| Formula | Space group | Case | Method | Remark | Result | experiment |
|---|---|---|---|---|---|---|
| Si | Fd3̄m | V_Si at the 60° perfect dislocation core, Burgers vector 1/2⟨110⟩, line along ⟨110⟩, glide plane (111), core structure: glide set, with a 5/7 ring and its core atoms paired along the line, one defect per 15.4 Å of line | DFT (r2SCAN) | this method missed its lab check; the clean dislocation would itself be charged | E_b to the dislocation (q = 0, E_b > 0 attractive) 3.44 eV | - |
| amorphous HfO₂ with 6.7 OH per 100 Å² of surface | - | reaction O-[C5H13O2Si]* + Hf(OtBu)4 → O-Hf(OtBu)3* + [C5H13O2Si]OtBu* (Hf(OtBu)4 = tetrakis(tert-butoxo)hafnium) at a full inhibitor layer of trimethoxy(propyl)silane (bound by Si(nPr)(OMe)3 + H* → SiC5H13O2* + CH4O; 2.5 per nm²), less one molecule per cell,, cell footprint 1.19 nm² | r²SCAN+rVV10 | an unconfirmed saddle; one patch of a glass that a learned potential made | shorter reacting Si-O distance at the transition state 1.77 Å; longer reacting Si–O bond distance at the saddle point 2.36 Å; shorter reacting Hf-O distance at the transition state 2.16 Å; longer reacting Hf–O bond distance at the saddle point 2.42 Å | - |
| InGaZnO₄ (amorphous, low density, 5.24 g/cm³) | - | O atom (bonded to 1 In, 2 Ga and 1 Zn; to 2 Ga and 1 Zn without the defect; 3.90 Å from the defect) at interstitial H (charge -1; as a hydroxyl; nearest metals In at 2.6 Å, Zn at 2.6 Å, Ga at 3.0 Å, Ga at 3.0 Å and Ga at 3.1 Å) | LAK on r²SCAN geometries | such values missed their lab check; a learned potential made the glass; metals trap two of the electrons, and in HSE06 such forms are almost never as stable as charge +1 | oxygen-17 quadrupolar coupling C_Q 3.64 MHz | - |
| addition reaction WO₂Cl₂ + BCl₃ → WO(BCl₂O)Cl₃ in the gas phase | - | - | ωB97X-D3(BJ) | - | Δ_rS(298 K, 1 bar) -169.7 J/(mol K); ΔZPVE from reactants to products 5.4 kJ mol⁻¹ | - |
| amorphous SiO₂ with 4.1 OH per 100 Å² of surface | - | reaction O-[C2H6ClSi]* + MoCl5 → O-MoCl4* + [C2H6ClSi]Cl at a full inhibitor layer of dichlorodimethylsilane (bound by SiMe2Cl2 + H* → SiC2H6Cl* + HCl; 2.8 per nm²), lateral cell area 1.45 nm², under 10 Pa of gas | transition-state theory on optB88-vdW//r²SCAN+rVV10 | not checked against measurements; an unconfirmed saddle; one patch of a glass that a learned potential made; the slab has a lower form; with estimated vibrations | common logarithm of the forward reaction rate coefficient (per second, from the adsorbed state) at 400 °C -7.3 | - |
| Al(CH3CH(CH2)CH3)3F adsorbed on Al-terminated Al3Ti(110) | - | - | optB88-vdW//rev-vdW-DF2 | the same calculation in rev-vdW-DF2 missed its lab check | ΔE_form (ref. Al(s), CH₄(g), HF(g), H₂(g)) 4.10 eV | - |
| electron-impact ion-pair formation from gas-phase Ru(CO)₅ producing Ru(CO)₄⁻ and CO⁺ | - | - | r²SCAN-D4//ωB97X-D3(BJ) | not checked against measurements | thermochemical threshold at 0 K 13.21 eV | - |
| gaseous GaMe2(NHMe) | - | name: dimethyl(methylamido)gallium | ωB97M-V//ωB97X-D3(BJ) | not checked against measurements | adiabatic ionisation potential (AIP) 7.87 eV | - |
| L10 MgIn | - | - | RPBE | - | length of lattice vector a 3.321 Å; unit-cell parameter c 4.4415 Å | a = 3.24, c = 4.38 Å (β'', L10, approximate composition, stable below about 300 C) |
| reaction of InCl₃ with N₂H₄ to form In(NH₂NH)Cl₂ and HCl in the gas phase | - | - | ωB97X-D3(BJ) | - | distance between the newly bonded In and N atoms in the first product 1.98 Å; MBO of the newly formed In–N bond in product 1 1.12; Hirshfeld charge q(In) in the first product 0.67 e; length of the new hydrogen–chlorine bond in the second reaction product 1.28 Å; BO_Mayer(H–Cl) of the new bond in product 2 0.99 | - |
| asymmetric 55.9° tilt grain boundary about [110], (-1 1 11)/(-7 7 5) in bcc Mo | - | - | DFT-PBEsol | not checked against measurements | grain-boundary energy γ_GB 2.05 J/m² | - |
| a-Al₂O₃/a-InGa₃Zn₂O₈ interface with a nearby oxygen vacancy | - | 1.1 Å into the amorphous InGa3Zn2O8 from interface 1, total charge +1, reaction: H in the O vacancy → the vacancy + H on a nearby anion | hybrid DFT (HSE06) | one path at one site in one model; not checked against measurements | E_a,fwd 1.26 eV; reverse energy barrier 0.73 eV; reaction energy 0.53 eV | - |
| the reaction Mo(PF3)6(g) + Si2H6(g) → MoSi2(s) + 6 PF3(g) + 3 H2(g) | - | - | optB88-vdW//rev-vdW-DF2 | this method missed its lab check, putting depositions too far uphill | reaction energy (electronic) 1.65 eV; free energy change of the reaction at 200 °C, 1 bar of each gas -3.69 eV; free energy change of the reaction at 300 °C, 1 bar of each gas -4.69 eV; free energy change of the reaction at 400 °C, 1 bar of each gas -5.68 eV | - |
| bixbyite In2O3 | Ia-3 | Se on O's site, charge 0 | DFT (r2SCAN) | such values missed their lab check, which had only other elements | In 3d initial-state CLS (binding-energy scale, perfect-crystal reference) of one atom at a distance of 2.4 Å from the defect centre 0.28 eV; ΔE_B(In 3d) relative to the perfect crystal (initial state, mean of 2 atoms 2.5 Å from the defect centre) 0.30 eV; In 3d initial-state CLS (binding-energy scale, perfect-crystal reference) of one atom at a distance of 2.6 Å from the defect centre 0.31 eV | - |
| the reaction CH3NCH* → CH3NC* + H* on Al/Rh-terminated RhAl(110) | - | - | rev-vdW-DF2 | a much lower path may exist | C-H separation at the saddle point for the dissociating bond 1.38 Å; imaginary frequency of the transition state (magnitude, rigid slab) 155 cm-1; net Bader charge of the adsorbate at the transition state -0.32 e; zero-point energy correction to the forward activation energy -0.16 eV | - |
| gaseous S(OH)2 | - | name: dihydroxosulfur | binary-encounter-Bethe (BEB) theory on Hartree-Fock orbitals with an ωB97M-V threshold | not checked against measurements | total electron-impact ionization cross section Q_ion(10 eV) 0.105 Å²; total electron-impact ionization cross section Q_ion(12 eV) 0.439 Å²; total electron-impact ionization cross section Q_ion(15 eV) 0.987 Å²; total electron-impact ionization cross section Q_ion(20 eV) 2.15 Å²; total electron-impact ionization cross section Q_ion(30 eV) 4.20 Å²; total electron-impact ionization cross section Q_ion(50 eV) 6.09 Å² | - |
| reaction Ru(EtCp)(dmpd)* → Ru(CH3C(CH)CHC(CH2)CH3)(EtCp)* + H* on Ru(0001) precovered with 5.0 H per nm² | - | 1.59 nm² cell, dmpd: 2,4-dimethylpentadienyl | harmonic transition-state theory on optB88-vdW//rev-vdW-DF2 | the same calculation in rev-vdW-DF2 missed its lab check on clean surfaces' barriers; the search may have missed a lower arrangement of the layer; any barrier to entering the layer is left out; may be too fast, as any rise to the separated fragments isn't counted | log10 of the reactive uptake coefficient at 300 °C, excluding site blocking by the layer 0.0 | - |
| 4H-SiC | - | Cl_C, hexagonal C site, spin moment 1 μB in charge state +2 and 0 μB in charge state +1 | DD-r²SCAN | the spin is unsure; such values missed their lab check | E_em for electron capture at q = +2 (vertical, if radiative) 0.76 eV; vertical photoionization energy for electron emission from charge state +1 1.62 eV; vertical optical emission energy, defect to valence band, charge +1 before capture 1.89 eV; E_abs for hole photoemission to the valence band from q = +2 (vertical) 2.74 eV | - |
| amorphous gallium-zinc oxide (1:5 Ga:Zn) | - | O atom (bonded to 1 Ga and 3 Zn; 3.18 Å from the defect) at an O vacancy holding one H (charge -1; as H on metal; the missing O was bonded to 4 Zn; nearest metals Zn at 1.8 Å, Zn at 1.8 Å, Zn at 2.2 Å, Zn at 2.7 Å and Zn at 3.3 Å) | LAK on r²SCAN geometries | such values missed their lab check; a learned potential made the glass; metals trap two of the electrons, and in HSE06 such forms are almost never as stable as charge +1 | oxygen-17 quadrupolar coupling C_Q 3.21 MHz | - |
| pristine Ir(111) | - | surface Ir atom (bonded to 9 Ir, and to Cl and Si of the adsorbate; 0.1 Å above the adsorbate-free surface's top heavy atom) beside reacted SiHCl3 (split into Cl2Si (on Ir), H (on Ir) and Cl (on Ir)), adsorbate coverage of 0.98 per nm² | r²SCAN+rVV10 | other products may be lower | shortest Ir–Ir bond 2.66 Å; maximum bond distance r_max(Ir–Ir) 2.81 Å; Ir–Cl bond length to the adsorbate 2.64 Å; Ir–Si bond length to the adsorbate 2.89 Å | - |
| exchange reaction WCl₆(g) + Si₂H₆(g) → WHCl₅(g) + SiH₃SiH₂Cl(g) | - | - | CCSD(T)//ωB97X-D3(BJ) | not checked against measurements; part of the path wasn't followed, so the barrier may be higher; its basis overbinds saddles with such heavy atoms, so the barrier is probably too low | enthalpy barrier at 298 K with respect to the free reactants on the singlet potential energy surface 77.5 kJ mol⁻¹ | - |
| the gas-phase dissociative ionization e⁻ + Si(nBu)Cl3 → SiCl3⁺ + nBu + 2 e⁻ | - | - | PBE0-D3(BJ)//ωB97X-D3(BJ) | not checked against measurements | thermochemical threshold at 0 K 11.70 eV | - |
| monoclinic (P21/c) HfO2 with In on 6.25% of the cation sites and compensating vacancies on 1.56% of the O sites | - | clamped to the polar phase's (111) plane at 0% biaxial strain, in its own lowest orientation, one quasi-random Hf30In2O63 cell | r²SCAN+rVV10 | the monoclinic phase is strongly distorted | effective number of nearest neighbors of In 5.4; mean interatomic distance from In to its bonded neighbors 2.141 Å; effective number of nearest neighbors of Hf 6.2; mean interatomic distance from Hf to its bonded neighbors 2.112 Å; effective number of nearest neighbors of O 3.2; mean interatomic distance from O to its bonded neighbors 2.117 Å | - |
| neutral Mg atom interacting with a neutral Cd atom in vacuum | - | lowest electronic state found, unrestricted calculation | scalar-relativistic Hartree-Fock | unlike r2SCAN's | difference between the numbers of majority- and minority-spin electrons at 1 Å 4; difference between the numbers of majority- and minority-spin electrons at 1.8 Å 2; difference between the numbers of majority- and minority-spin electrons at 2 Å 2 | - |